Co2MnSn in Fm-3m, No. 225 by DFT (r2SCAN) (remark: without LO-TO splitting) → top zone-centre optical mode 249 1/cm
CsPbIrH6 in P3m1 by DFT (LDA) (remark: without LO-TO splitting) → top zone-centre optical mode 2046 1/cm
Li2AgAuS2 in C2/m, No. 12 by r2SCAN+D3(BJ)-ATM → average ε∞ 5.677, n∞ (orientational average) 2.383
In6PAs5 in P3m1 by PET-MAD-S 1.6+D3(BJ) (machine-learned potential) → volume 27.5 Å³ per atom
ordered ZnGe0.5Si0.5As2 in I-4, No. 82 by DFT (LDA) → E_f -0.16 eV per atom
HfRuI6 in P-31m, +0.75% biaxial strain in the (0001) plane by r2SCAN+D3(BJ) → theoretical bandgap energy 1.47 eV
half-Heusler HfIrAs by hybrid DFT (HSE06) → theoretical bandgap energy 0.26 eV
ordered Ga0.5Al0.5N in P3m1, No. 156, -1.2% biaxial strain in the (10-10) plane by LC-ωPBE → theoretical lowest direct band-gap energy E_dir 9.774 eV
NaInRuH6 in P312, No. 149 by DFT-PBEsol → bulk modulus 42 GPa
GaAl5SbAs5 in P3m1, No. 156 by MS2 → electron effective mass 0.14 m_e
Au2Cu2SnSb in I4mm, +2% biaxial strain in the (001) plane by DFT-PBEsol (remark: without LO-TO splitting) → top zone-centre optical mode 188 1/cm
MgGa2SnO6 in P-3m1, No. 164 by DFT (LDA) → electron effective mass 0.25 m_e
Ti5Ru in P4/mmm, No. 123 by hybrid DFT (HSE06) → volume 16.3 Å³ per atom
HfSe3 in P2_1/m, No. 11, +0.75% shear strain between [100] and [010] by r2SCAN+D3(BJ) (remark: without LO-TO splitting) → top zone-centre optical mode 294 1/cm [measured: unstrained HfSe3 (P21/m): highest zone-centre phonon 296 cm⁻¹ (Ag diatomic Se-Se stretch, Raman)]
Ca2PI in R3m, No. 160 by DFT-PBEsol → bulk modulus 35 GPa
PtAlSi in F-43m, No. 216, on the lattice of PtGaSi by DFT (LDA) → density of states N(E) averaged over approximately EF ± 0.2 eV 0.333 states/eV per atom, Fermi-surface average of vF 9.180 10⁵ m/s
CaMgLaGa in F-43m by hybrid DFT (HSE06) → theoretical bandgap energy 0.00 eV
Sr5S4Se in C2/m by DFT-PBEsol → mass per unit volume 3.938 g/cm3, average nearest-neighbor distance ⟨dNN⟩ 2.984 Å, unit-cell edge length a 14.11 Å, cell parameter along the b axis 4.252 Å, c 10.42 Å, cell angle beta (conventional cell) 119.5 degrees
BaLa3Pd in Pm-3m, No. 221 by DFT-PBEsol → volume 39.0 Å³ per atom
InAuSb2 in P-4m2, No. 115 by DFT (LDA) → density of states N(E) averaged over approximately EF ± 0.2 eV 0.475 states/eV per atom
KAsS2 in P-3m1, No. 164 by DFT-PBEsol (remark: without LO-TO splitting) → top zone-centre optical mode 280 1/cm
NaInW2O8 in P-3m1, No. 164 by evGW0@r2SCAN → theoretical lowest direct band-gap energy E_dir 6.966 eV
Sc6TaO12 in R-3 by HSE03 → volume 11.4 Å³ per atom
InGa6P7 in I-4m2, No. 119, on the lattice of InGa6As7 by BEEF-vdW → theoretical bandgap energy 0.26 eV